Formula  Case  Method  Remark  Quadrupole coupling C_Q of ¹⁷O [MHz]
reduced-density amorphous InGaZnO$_{4}$ (ρ = 5.53 g cm⁻³)  O atom (bonded to 4 In; 3.59 Å from the defect) at an O vacancy (charge 0; the missing O was bonded to 2 In and 1 Zn; nearest metals In at 1.6 Å, In at 1.9 Å, Zn at 3.4 Å, Zn at 3.4 Å and Zn at 3.5 Å)  LAK on r2SCAN geometries  such values missed their lab check; a learned potential made the glass  2.09